First-principles data

## β-Si3N4(0001) with F and NH coverages of 6.0 and 6.0 nm⁻², etch step (*N)SiF3 + HF(g) + NH3(g) → *NH + NH3(g) + SiF4(g) (HF breaking the last Si-N back bond, with NH3 as the proton's relay; once the site has reacted with 2 HF), 1.50 nm² supercell
r2SCAN+rVV10 results
zero-point correction to the activation barrier (from an intermediate): -0.12 eV
zero-point energy difference, transition state minus isolated reactants: 0.13 eV
ΔE_ZPE (coadsorption of both molecules, before reaction): 0.15 eV
change in zero-point energy from isolated reactants to isolated products: 0.08 eV